Simulation summary

With DFT (r2SCAN), we obtain for the Zn impurity in the coherent twin boundary (Σ3 [1-10](111) symmetric tilt) of FCC Rh (areal solute density 1.33 atoms/nm²) (remark: this method missed its lab check) a min. E_seg, E(most stable segregation site) − E(most stable site in bulk Rh) of -0.10 eV.